First-principles data

We ran DFT (r2SCAN) on C on Si's site near the interface of SiO2 on 4H-SiC(11-20) (2.1 Å into the amorphous SiO2 from interface 2, at a site bonded to 4 O) (remark: one site in one model; shallow levels aren't counted; includes a wider rearrangement of the stack; its rebonding leaves an atom further out short of a bond; involves a charge that breaks a bond of the interface's own; its depth differs with its charge) and found that its stable charge state in the p-type limit (EF at the top of the 4H-SiC valence band) is 2 e and its q(EF = EC), 4H-SiC is -2 e.